Calculated properties

With a calculation of effective masses (r2SCAN on HSE06+D3's structure, without spin-orbit coupling), we obtain for orthorhombic tin(II) sulfide (SnS) in Pnma, orthorhombic a splitting between the spin-up and spin-down valence band maxima of 0.00 eV. With r²SCAN, we obtain for monoclinic LuMgF₅ in C2/c, monoclinic a heat of formation of -4.1 eV per atom. With r2SCAN+D4, we obtain for orthorhombic YTeBr in Pmmn, orthorhombic a lowest zone-center optical phonon frequency of 50 cm⁻¹ and a highest optical phonon frequency for q → 0 including the nonanalytic term of 219 cm⁻¹. With r²SCAN, we obtain for triclinic KWB₃O₈ in P1, triclinic a density of 3.62 g/cc, an energy relative to the most stable decomposition products of 75 meV atom⁻¹ and a cohesive energy per atom of 6.29 eV per atom.